Computed values

At the HSE06 on r2SCAN geometries level, an In atom (neighbours O at 2.07, 2.10, 2.11, 2.23, 2.41 and 2.54 Å; nearest metal In at 3.13 Å; 5.54 Å from the defect) at an O vacancy holding one H (charge 0; as H on metal; the missing O was bonded to 3 In; nearest metals In at 2.3 Å, In at 2.3 Å, In at 3.0 Å, Zn at 3.2 Å and Ga at 3.2 Å) in a-InGaZnO4 (low density, 4.75 g/cc) (remark: a learned potential made the glass; this form is never the stable one in HSE06) shows a s-like net spin within the atom's PAW radius of 0.003 electrons, a p spin population ρ_p inside the atom's PAW sphere of -0.001 electrons and a d-projected spin population within the atomic PAW sphere of 0.000 electrons.